Computed values

[DFT-r2SCAN] cubic YNi₄In intermetallic (F4̄3m), (1 0 0) surface, top layer Y, then 2 Ni and, on the other side, top layer 2 Ni, then In: average surface energy = 1.86 J m⁻², tensile surface stress averaged over both faces and all in-plane directions = 2.7 N/m
[DFT-r2SCAN] triclinic Bi₆MgNb₃O₁₈ (bismuth magnesium niobium oxide) (P1), (1 0 0) surface, top layer O, then Bi, O and NbO₂ and, on the other side, top layer O, then Bi: average surface energy = 0.82 J m⁻², tensile surface stress averaged over both faces and all in-plane directions = -0.3 N/m
[r2SCAN+rVV10] cubic La₃MgO (lanthanum magnesium oxide) (Pm3̄m), (1 0 0) surface, top layer LaMg, then La₂O and, on the other side, top layer La₂O, then LaMg: average surface energy = 0.99 J m⁻², tensile surface stress averaged over both faces and all in-plane directions = 0.9 N/m
[DFT-r2SCAN] hexagonal ScRh₆P₄ (scandium rhodium phosphide) (P6̄), (101̄0) surface, top layer Rh, then P and, on the other side, top layer Rh, then Rh and P: average surface energy = 1.57 J m⁻², tensile surface stress averaged over both faces and all in-plane directions = 1.3 N/m
[DFT-r2SCAN] orthorhombic Y₂Rh₂CuSi₃ (yttrium rhodium copper silicide) (Amm2), (0 0 1) surface, top layer Cu, then Si and, on the other side, top layer Y, then Si, 2 Rh, Si, Y and Si: average surface energy = 1.73 J m⁻², tensile surface stress averaged over both faces and all in-plane directions = 0.3 N/m
[r2SCAN+rVV10] tetragonal ordered CdGe₀.₅Si₀.₅As₂(0 0 1) slab (I4̄), top layer half a plane of CdGe, then 2 As: average surface energy = 0.97 J m⁻², empty surface state depth below EC = 0.11 eV, tensile surface stress averaged over both faces and all in-plane directions = 1.6 N/m
[r2SCAN+rVV10] cubic ordered InSb₀.₂₅As₀.₇₅(1 1 0) slab (P4̄3m), top layer In₂SbAs, then In₂As₂ and, on the other side, top layer In₂As₂, then In₂SbAs: average surface energy = 0.63 J m⁻², tensile surface stress averaged over both faces and all in-plane directions = 0.5 N/m
[DFT-r2SCAN] orthorhombic YNiGaGe₂ (yttrium nickel gallium germanide) (Cmmm), (0 0 1) surface, top layer YGe, then NiGaGe and, on the other side, top layer NiGaGe, then YGe: average surface energy = 1.49 J m⁻², tensile surface stress averaged over both faces and all in-plane directions = 1.1 N/m
[DFT-r2SCAN] GdCu2Si2 (I4/mmm), (001) surface, ending in Gd over Si and, on the other side, ending in Si over 2 Cu: average surface energy = 1.99 J m⁻², tensile surface stress averaged over both faces and all in-plane directions = -0.4 N/m
[DFT-r2SCAN] tetragonal Mg₂Rh₅GeB₂(2 1 0) slab (P4/mbm), top layer Rh₂B₂, then Rh and, on the other side, top layer Mg, then Mg and Rh₃Ge: average surface energy = 2.08 J m⁻², tensile surface stress averaged over both faces and all in-plane directions = 1.0 N/m
[DFT-r2SCAN] monoclinic SrGaTeO₅(0 0 1) slab (C2/c), top layer O, then Te and, on the other side, top layer O, then SrGaO: average surface energy = 0.75 J m⁻², tensile surface stress averaged over both faces and all in-plane directions = 0.4 N/m
[DFT-r2SCAN] cubic Fe₁₁Si₅ (iron silicide) (Pm3̄m), (1 0 0) surface, top layer 4 Fe, then FeSi₃ and, on the other side, top layer Fe₂Si₂, then 4 Fe: average surface energy = 2.20 J m⁻², tensile surface stress averaged over both faces and all in-plane directions = 3.0 N/m